Computed values

the bond-breaking step MoF6* → MoF5* + F* on hydrogen-precovered molybdenum (110), 10.7 H nm⁻² (in-plane cell area 1.12 nm²) was studied in r²SCAN+rVV10//rev-vdW-DF2 (remark: the same calculation in rev-vdW-DF2 missed its lab check on clean surfaces' barriers; the barrier may be too low, as DFT didn't follow the whole path; no saddle was found on the path; it binds differently on the clean surface; the clean surface's value is doubtful), where its ΔE_max of the proposed path (covered − clean surface, gas-phase reference) equals 0.08 eV.